DFT results

[r2SCAN+rVV10] α-cristobalite SiO2(101) surface with 4.9 single silanol groups per nm², Ru atom (in HORu; bonded to O, and to O of the surface) of the adsorbed product of the step O-Ru(C5H5)* + H2O + H2O → O-Ru(OH)* + CpH + H2O (earlier: RuCp2 binds at O-H and loses Cp as CpH), 0.61 nm⁻² coverage (remark: the product may have lower forms): internuclear distance of the ruthenium-oxygen bond = 1.95 angstrom, interatomic distance of the Ru-O bond (adsorbate to substrate) = 1.94 angstrom, perpendicular height above the outermost heavy atom of the adsorbate-free substrate = 0.6 angstrom